First-principles data

DFT (PBEsol) run on YSc2In2N5 (Cm) finished: volume = 12.4 Å^3/atom